Calculated properties

Ge0.15625Si0.84375/Si heterojunction, coherently strained to (110)-oriented Si; HSE06+SOC; CBM of Si relative to Ge0.15625Si0.84375 -0.0412 eV; VBM of Ge0.15625Si0.84375 relative to Si 0.171 eV; computed band gap Eg of Ge0.15625Si0.84375 0.993 eV; computed band gap Eg of Si 1.12 eV
Ga0.5625In0.4375As/AlAs heterojunction, coherently strained to (001)-oriented GaAs; HSE06+SOC; CBM of AlAs relative to Ga0.5625In0.4375As 0.453 eV; VBM of Ga0.5625In0.4375As relative to AlAs 0.734 eV; computed band gap Eg of Ga0.5625In0.4375As 0.784 eV; computed band gap Eg of AlAs 1.97 eV
InAs/AlAs heterojunction, coherently strained to (001)-oriented In0.482Al0.518As; HSE06+SOC; CBM of AlAs relative to InAs 0.791 eV; VBM of InAs relative to AlAs 0.557 eV; computed band gap Eg of InAs 0.317 eV; computed band gap Eg of AlAs 1.67 eV
Cd0.8125Zn0.1875Se/Cd0.5Mg0.5S0.5Se0.5 heterojunction, coherently strained to (001)-oriented Zn0.375Cd0.625Se; HSE06+SOC; CBM of Cd0.5Mg0.5S0.5Se0.5 relative to Cd0.8125Zn0.1875Se 0.522 eV; VBM of Cd0.8125Zn0.1875Se relative to Cd0.5Mg0.5S0.5Se0.5 0.625 eV; computed band gap Eg of Cd0.8125Zn0.1875Se 1.47 eV; computed band gap Eg of Cd0.5Mg0.5S0.5Se0.5 2.62 eV
GaSb0.5As0.5/Al0.75In0.25As heterojunction, coherently strained to (001)-oriented In0.15Ga0.85As; HSE06+SOC; CBM of Al0.75In0.25As relative to GaSb0.5As0.5 0.0998 eV; VBM of GaSb0.5As0.5 relative to Al0.75In0.25As 0.948 eV; computed band gap Eg of GaSb0.5As0.5 0.844 eV; computed band gap Eg of Al0.75In0.25As 1.89 eV
In0.625Ga0.375As0.9375P0.0625/InP heterojunction, coherently strained to (001)-oriented InP; HSE06+SOC; CBM of InP relative to In0.625Ga0.375As0.9375P0.0625 0.355 eV; VBM of In0.625Ga0.375As0.9375P0.0625 relative to InP 0.434 eV; computed band gap Eg of In0.625Ga0.375As0.9375P0.0625 0.595 eV; computed band gap Eg of InP 1.38 eV
InP/Zn0.25Cd0.25Mg0.5Se heterojunction, coherently strained to (110)-oriented InP; HSE06+SOC (remark: this method failed a lab check: barrier for electrons); CBM of Zn0.25Cd0.25Mg0.5Se relative to InP 0.358 eV
Ge0.3125Si0.6875/Ge0.28125Si0.71875 heterojunction, coherently strained to (001)-oriented Si; HSE06+SOC; CBM of Ge0.28125Si0.71875 relative to Ge0.3125Si0.6875 -0.0127 eV; VBM of Ge0.3125Si0.6875 relative to Ge0.28125Si0.71875 0.0318 eV; computed band gap Eg of Ge0.3125Si0.6875 0.896 eV; computed band gap Eg of Ge0.28125Si0.71875 0.915 eV
Ga0.4375In0.5625As/Ga0.6875In0.3125As heterojunction, coherently strained to (001)-oriented Ga0.6875In0.3125As; HSE06+SOC; CBM of Ga0.6875In0.3125As relative to Ga0.4375In0.5625As 0.0725 eV; VBM of Ga0.4375In0.5625As relative to Ga0.6875In0.3125As 0.0818 eV; computed band gap Eg of Ga0.4375In0.5625As 0.639 eV; computed band gap Eg of Ga0.6875In0.3125As 0.793 eV
GaSb0.4375As0.5625/In0.5Al0.4375Ga0.0625P heterojunction, coherently strained to (001)-oriented Al0.0625Ga0.9375As; HSE06+SOC; CBM of In0.5Al0.4375Ga0.0625P relative to GaSb0.4375As0.5625 -1.39e-06 eV; VBM of GaSb0.4375As0.5625 relative to In0.5Al0.4375Ga0.0625P 1.33 eV; computed band gap Eg of GaSb0.4375As0.5625 0.868 eV; computed band gap Eg of In0.5Al0.4375Ga0.0625P 2.20 eV
Zn0.6875Cd0.3125Se/MgSe on CdS0.8125Se0.1875(001); HSE06+SOC; CBM of MgSe relative to Zn0.6875Cd0.3125Se 0.781 eV; VBM of Zn0.6875Cd0.3125Se relative to MgSe 0.946 eV; computed band gap Eg of Zn0.6875Cd0.3125Se 1.80 eV; computed band gap Eg of MgSe 3.52 eV
In0.3125Ga0.6875Sb/AlSb on In0.125Al0.875Sb(001); HSE06+SOC; CBM of AlSb relative to In0.3125Ga0.6875Sb 0.690 eV; VBM of In0.3125Ga0.6875Sb relative to AlSb 0.474 eV; computed band gap Eg of In0.3125Ga0.6875Sb 0.299 eV; computed band gap Eg of AlSb 1.46 eV
ZnO/Mg0.375Zn0.625O on Al0.5Ga0.5N(0001); HSE06+SOC; CBM of Mg0.375Zn0.625O relative to ZnO 0.511 eV; computed band gap Eg of ZnO 2.44 eV; computed band gap Eg of Mg0.375Zn0.625O 3.31 eV
In0.375Ga0.625As0.625P0.375/In0.5625Al0.3125Ga0.125P heterojunction, coherently strained to (001)-oriented GaAs; HSE06+SOC; CBM of In0.5625Al0.3125Ga0.125P relative to In0.375Ga0.625As0.625P0.375 0.423 eV; VBM of In0.375Ga0.625As0.625P0.375 relative to In0.5625Al0.3125Ga0.125P 0.539 eV; computed band gap Eg of In0.375Ga0.625As0.625P0.375 1.25 eV; computed band gap Eg of In0.5625Al0.3125Ga0.125P 2.21 eV
PbTiO3/SrSnO3 on NdScO3(001); a dielectric-dependent hybrid+SOC (remark: this method failed a lab check: barrier for electrons); CBM of SrSnO3 relative to PbTiO3 0.284 eV
Si/Ge heterojunction, coherently strained to (110)-oriented Si0.75Ge0.25; HSE06+SOC; CBM of Ge relative to Si 0.338 eV; VBM of Si relative to Ge -0.958 eV; computed band gap Eg of Si 1.05 eV; computed band gap Eg of Ge 0.432 eV; vs measured: the interface of Si with Ge: conduction band offset = 0.12 eV (Si's edge is the higher, 298 K, n-n heterojunction, Ge grown on cleaved Si, capacitance-voltage), valence band offset = 0.2 eV (Ge's edge is the higher, (111) face, probably less accurate; Ge vacuum-deposited on cleaved Si(111) 2x1, UPS)
KTaO3/CaSnO3 heterojunction, coherently strained to (001)-oriented GdScO3; a dielectric-dependent hybrid+SOC (remark: this method failed a lab check: barrier for electrons); CBM of CaSnO3 relative to KTaO3 0.568 eV
Ge0.8125Si0.1875/Sn0.03125Si0.96875 heterojunction, coherently strained to (001)-oriented Si0.5Ge0.5; HSE06+SOC; CBM of Sn0.03125Si0.96875 relative to Ge0.8125Si0.1875 -0.542 eV; VBM of Ge0.8125Si0.1875 relative to Sn0.03125Si0.96875 0.553 eV; computed band gap Eg of Ge0.8125Si0.1875 0.812 eV; computed band gap Eg of Sn0.03125Si0.96875 0.824 eV
In0.0625Al0.5625Ga0.375As0.9375P0.0625/InP heterojunction, coherently strained to (001)-oriented In0.5Ga0.5As; HSE06+SOC; CBM of InP relative to In0.0625Al0.5625Ga0.375As0.9375P0.0625 -0.452 eV; VBM of In0.0625Al0.5625Ga0.375As0.9375P0.0625 relative to InP 0.283 eV; computed band gap Eg of In0.0625Al0.5625Ga0.375As0.9375P0.0625 1.56 eV; computed band gap Eg of InP 1.39 eV
NaSbO3/PbTiO3 heterojunction, coherently strained to (001)-oriented NdGaO3; a dielectric-dependent hybrid+SOC (remark: this method failed a lab check: barrier for electrons); CBM of PbTiO3 relative to NaSbO3 0.911 eV
KNbO3/SrTi0.25Zr0.75O3 heterojunction, coherently strained to (001)-oriented KTa0.5Nb0.5O3; a dielectric-dependent hybrid+SOC (remark: this method failed a lab check: barrier for electrons); CBM of SrTi0.25Zr0.75O3 relative to KNbO3 1.71 eV
GaSb0.5As0.5/Al0.3125Ga0.6875As0.9375Sb0.0625 heterojunction, coherently strained to (001)-oriented InP; HSE06+SOC; CBM of Al0.3125Ga0.6875As0.9375Sb0.0625 relative to GaSb0.5As0.5 -0.0216 eV; VBM of GaSb0.5As0.5 relative to Al0.3125Ga0.6875As0.9375Sb0.0625 0.323 eV; computed band gap Eg of GaSb0.5As0.5 0.741 eV; computed band gap Eg of Al0.3125Ga0.6875As0.9375Sb0.0625 1.04 eV
In0.375Ga0.625As0.8125Sb0.1875/In0.125Al0.5625Ga0.3125As0.375Sb0.625 on InP(001); HSE06+SOC; CBM of In0.125Al0.5625Ga0.3125As0.375Sb0.625 relative to In0.375Ga0.625As0.8125Sb0.1875 0.929 eV; VBM of In0.375Ga0.625As0.8125Sb0.1875 relative to In0.125Al0.5625Ga0.3125As0.375Sb0.625 -0.140 eV; computed band gap Eg of In0.375Ga0.625As0.8125Sb0.1875 0.505 eV; computed band gap Eg of In0.125Al0.5625Ga0.3125As0.375Sb0.625 1.29 eV
Ga0.5625Al0.4375N/Ga0.3125Al0.6875N heterojunction, coherently strained to (0001)-oriented AlN; HSE06+SOC; CBM of Ga0.3125Al0.6875N relative to Ga0.5625Al0.4375N 0.346 eV; computed band gap Eg of Ga0.5625Al0.4375N 4.26 eV; computed band gap Eg of Ga0.3125Al0.6875N 4.80 eV